DFT results

compound, case, functional, remark, desorption energy of the gaseous product [eV]
α-cristobalite SiO2(101) with 4.9 single silanols per nm², "reaction O-Zr(NEtMe)3* + N2H4 → O-Zr(NEtMe)2(NHNH2)* + HNEtMe (co-reactant's ligand exchange; following O-H* + Zr(NEtMe)4 → O-Zr(NEtMe)3* + HNEtMe; the grafted Zr is bonded to one O and one OH of the surface), 1.63 nm² cell", HSE06-D3(BJ)//r2SCAN+rVV10, not checked against measurements; includes a rearrangement after desorption; other bonds change too, -0.12